| compound | case | functional | remark | vacuum work function [eV] |
|---|---|---|---|---|
| TaS2 | sheet | PBE+D3(BJ) | - | 5.91 |
| carbon (C) | 2D form, two layers, parallel, C over C | DFT-LDA | doubtful | 4.50 |
| niobium disulphide (NbS2) | 2D form | vdW-DF-cx | - | 6.16 |
| HfSTe | 2D form, two layers, turned 180°, Te over Te | PBE+D3(BJ) | doubtful | 4.80 |